Computed values

We ran HLE16 on Mg₂SiTe₂Se₂ in Fmm2, #42 and found that its average ε∞ is 4.466 and its direction-averaged n(0) is 2.113.
When Ba₃In₂O₆ in I4/mmm, #139 (-2% biaxial strain in the (110) plane) is calculated with r2SCAN+D3(BJ)-ATM, the average ε∞ is 4.271 and the direction-averaged n(0) is 2.067.
When CuScCl₄ in I4̄, #82 is calculated with PBEsol+D3(BJ)-ATM, the average ε∞ is 4.050, the direction-averaged n(0) is 2.013 and the birefringence n∥ − n⊥ relative to the optic axis is 0.120.
When Cs₂NbO₃F in I4mm, #107 (on the lattice of Rb2NbO3F) is calculated with r2SCAN+D3(BJ)-ATM, the average ε∞ is 4.006, the direction-averaged n(0) is 2.002 and the birefringence n∥ − n⊥ relative to the optic axis is -0.232.